* paramelaconite (Cu4O3), substitutional cadmium impurity at the copper site (4-fold site), on 1 of 16 sublattice sites: HSE06 net spin magnetic moment per cell 6.996 μB, highest spin moment of any atom 0.698 μB
* barium metatantalate [P4/mmm, tetragonal], neutral vacancy on the oxygen sublattice (2-fold site), calculated in a cell of 36 atoms: TASK (remark: doubtful: the moment doesn't fit the electron count, so bands are partly filled on this k-mesh) net spin magnetic moment per cell 1.555 μB, highest spin moment of any atom 0.268 μB
* Ta2Ru3Si2 [R3m, rhombohedral], neutral silicon on the ruthenium site (site 1 of 3), calculated in a cell of 28 atoms: PBEsol (remark: doubtful: the moment doesn't fit the electron count, so bands are partly filled on this k-mesh) net spin magnetic moment per cell 0.654 μB, highest spin moment of any atom 0.058 μB
* CsCaAt3 [P63/mmc, hexagonal], substitutional barium impurity at the cesium site, on 1 of 6 sublattice sites: r2SCAN (remark: doubtful: the moment doesn't fit the electron count, so bands are partly filled on this k-mesh) net spin magnetic moment per cell 0.750 μB, highest spin moment of any atom 0.350 μB
* rhombohedral bismuth triselenide [R-3m, rhombohedral], substitutional gadolinium impurity at the bismuth site, on 1 of 14 sublattice sites: LDA+U+SOC net spin magnetic moment per cell 6.979 μB, highest spin moment of any atom 6.850 μB, magnitude of the largest atomic orbital magnetic moment 0.011 μB
* Ga2Al5As2Sb5 [R3m, rhombohedral], neutral arsenic on the gallium site (next to 4 Sb), calculated in a cell of 42 atoms: LDA net spin magnetic moment per cell 0.014 μB, highest spin moment of any atom 0.001 μB
* Y2BiO2 [I4/mmm, tetragonal], substitutional chromium impurity at the bismuth site, on 1 of 5 sublattice sites: HSE06 net spin magnetic moment per cell 4 μB, highest spin moment of any atom 4.482 μB
* SrCuSF [P4/nmm, tetragonal], substitutional arsenic impurity at the sulfur site, on 1 of 8 sublattice sites: PBEsol (remark: doubtful) net spin magnetic moment per cell 0.331 μB, highest spin moment of any atom 0.051 μB